tetragonal K2Ca2BiP [P4mm] by r2SCAN+rVV10 shifted to the HSE06 gap => static index of refraction (electronic only) 2.49, ion-clamped dielectric constant 6.19, real part of the complex refractive index at 589 nm 2.99, long-wavelength birefringence 0.023, birefringence Δn at 589 nm 0.129, photon energy hν at the 1 per micron onset of direct absorption 1.80 eV
orthorhombic K2Ni3Se4 [Fddd] by r2SCAN shifted to the HSE06 gap => static index of refraction (electronic only) 2.60, ion-clamped dielectric constant 6.76, real part of the complex refractive index at 589 nm 3.13, long-wavelength birefringence 0.081, birefringence Δn at 589 nm 0.234, photon energy hν at the 1 per micron onset of direct absorption 2.11 eV
tetragonal NbVO4 [I4_1/a] by r2SCAN+U shifted to the HSE06 gap => static index of refraction (electronic only) 2.42, ion-clamped dielectric constant 5.83, real part of the complex refractive index at 589 nm 2.52, long-wavelength birefringence 0.148, birefringence Δn at 589 nm 0.168, photon energy hν at the 1 per micron onset of direct absorption 2.85 eV
monoclinic Na3Sr2PaS6 [C2/m] by r2SCAN+rVV10 shifted to the HSE06 gap => static index of refraction (electronic only) 2.13, ion-clamped dielectric constant 4.52, real part of the complex refractive index at 589 nm 2.22, long-wavelength birefringence 0.053, birefringence Δn at 589 nm 0.059, V_d 15
tetragonal CaMgSi2P4 [I-4] by r2SCAN shifted to the HSE06 gap => static index of refraction (electronic only) 2.91, ion-clamped dielectric constant 8.47, real part of the complex refractive index at 589 nm 3.26, long-wavelength birefringence 0.123, birefringence Δn at 589 nm 0.084, photon energy hν at the 1 per micron onset of direct absorption 2.53 eV
rhombohedral BaCaAsCl [R3m] by r2SCAN+rVV10 shifted to the HSE06 gap => static index of refraction (electronic only) 2.36, ion-clamped dielectric constant 5.57, real part of the complex refractive index at 589 nm 2.86, long-wavelength birefringence 0.030, birefringence Δn at 589 nm 0.301, photon energy hν at the 1 per micron onset of direct absorption 2.08 eV
monoclinic MoP2O7 [P2_1] by r2SCAN+U shifted to the HSE06 gap => static index of refraction (electronic only) 1.79, ion-clamped dielectric constant 3.20, real part of the complex refractive index at 589 nm 2.03, long-wavelength birefringence 0.119, birefringence Δn at 589 nm 0.389, photon energy hν at the 1 per micron onset of direct absorption 2.13 eV
monoclinic Na2MgMnF6 [P2_1/c] by r2SCAN+U shifted to the HSE06 gap => static index of refraction (electronic only) 1.40, ion-clamped dielectric constant 1.96, real part of the complex refractive index at 589 nm 1.41, long-wavelength birefringence 0.002, birefringence Δn at 589 nm 0.002, V_d 94